Simulation summary

Crystal	Symmetry	Method	Calculated excess of the least direct gap over the band gap in TASK [eV]
ZnGa4As4S	R3m	TASK	0.00
AsSe	P21/c	TASK	0.35
InGa3S5	P21	TASK	0.20
Be2(NH3)B2N2F4	P3	TASK	0.00
SrTiN2	P4/nmm	TASK	0.00
NaCaMgSbSe	P3m1	TASK	0.84
InS	P31m	TASK	0.11
Lu2S3	R-3c	TASK	0.36
ZnSnF4	Pnna	TASK	0.00
AgAlSnSe4	I-4	TASK	0.00
K2Ge2O3	I2_13	TASK	0.04
YSbS3	Pnma	TASK	0.12
Ga2SiS	I-42d	TASK	0.23
MoS3	Ama2	TASK	0.01